formula	space group	theory	E_f [eV per atom]
Ba2La2Si3Ge	Cm	HSE06	-0.7
PdCoPt6Fe8	P-1	PBEsol	-0.1